Simulation summary

Task: estimate the r2SCAN result for Zr2Ta3Cr intermetallic (space group R-3m) (-1.2% uniaxial strain along [1-100]).
Answer: reflectance R at λ = 589 nm 58.61 %, refractive index at 589 nm 3.848, 589 nm extinction coefficient 3.699, refractive index at 193 nm 1.597 and 193 nm extinction coefficient 2.580